DFT results

With BLYP, we obtain for the point defect Sb_S (site 2 of 2) in PtS₂Se₂Sn in P3m1 (1/8 substitution) (remark: doubtful) a net spin magnetization integrated over the cell of 0.181 μ_B and a maximum atom-resolved spin moment of 0.018 μ_B.
With r²SCAN+D3(BJ), we obtain for the point defect As_S in demicheleite-(Cl) (BiClS) (1/8 substitution) a net spin magnetization integrated over the cell of 1 μ_B and a maximum atom-resolved spin moment of 0.180 μ_B.
Calculations on the point defect Zn_In (3-fold site) in GaInO₃ in R3 (with 12.5% zinc) with r²SCAN+D4 yield a net spin magnetization integrated over the cell of 1 μ_B and a maximum atom-resolved spin moment of 0.104 μ_B.
With GGA-PBEsol, we obtain for the neutral point defect V_Ta in KO₃Ta in Pm-3m (35 atoms per supercell) a net spin magnetization integrated over the cell of 5 μ_B and a maximum atom-resolved spin moment of 0.421 μ_B.